{"compound": "Cs2AgTiF6", "space_group": "Fm-3m", "method": "DFT (PBE)", "formation enthalpy [eV atom⁻¹]": -2.7}
{"compound": "Cs3P2BrCl8", "space_group": "C2/m", "method": "r2SCAN meta-GGA", "formation enthalpy [eV atom⁻¹]": -1.4}
{"compound": "monoclinic ordered Ba₀.₅Sr₀.₅Ga₄", "space_group": "C2/m, No. 12", "method": "MACE-MPA-0 (machine-learned potential)", "formation enthalpy [eV atom⁻¹]": -0.4}
{"compound": "Al2PSb", "space_group": "R3m", "method": "DFT-LDA", "remark": "doubtful: it includes the strain energy of another functional's geometry", "formation enthalpy [eV atom⁻¹]": -0.3}
{"compound": "monoclinic Ga₂In₄Se₅S", "space_group": "Cm, No. 8", "system": "two-dimensional (2D) nanosheet, 1L", "method": "MACE-MPA-0 (machine-learned potential)", "remark": "doubtful: it includes the strain energy of another functional's geometry", "formation enthalpy [eV atom⁻¹]": -0.5}
{"compound": "trigonal Cd₃Mg₃Se₅S", "space_group": "P31m, No. 157", "method": "DFT (PBE)", "formation enthalpy [eV atom⁻¹]": -1.0}
{"compound": "monoclinic ordered Hf₀.₇₅Ti₀.₂₅Te₂", "space_group": "P2/m, No. 10", "method": "DFT (PBE)", "remark": "doubtful: it includes the strain energy of another functional's geometry", "formation enthalpy [eV atom⁻¹]": -0.8}
{"compound": "monoclinic Ge₄Si₃C", "space_group": "Cm, No. 8", "method": "DFT (PBEsol)", "formation enthalpy [eV atom⁻¹]": 0.3}
{"compound": "rhombohedral ZnSiO₃", "space_group": "R32, No. 155", "method": "DFT (PBE)", "remark": "doubtful: it includes the strain energy of another functional's geometry", "formation enthalpy [eV atom⁻¹]": -2.0, "experimental value": "ZnSiO3 (phase not stated): formation enthalpy = -306.95 kcal/mol (298 K)"}
{"compound": "orthorhombic Li₃BS₃", "space_group": "Pnma, No. 62", "method": "DFT-LDA", "remark": "doubtful: it includes the strain energy of another functional's geometry", "formation enthalpy [eV atom⁻¹]": -1.1}
{"compound": "monoclinic SnGe₂Si₉", "space_group": "Cm, No. 8", "method": "DFT (PBE)", "remark": "doubtful: it includes the strain energy of another functional's geometry", "formation enthalpy [eV atom⁻¹]": 0.1}
{"compound": "tetragonal Ga₂V₅Nb", "space_group": "P4̄m2, No. 115", "method": "BLYP", "remark": "doubtful: it includes the strain energy of another functional's geometry", "formation enthalpy [eV atom⁻¹]": -0.1}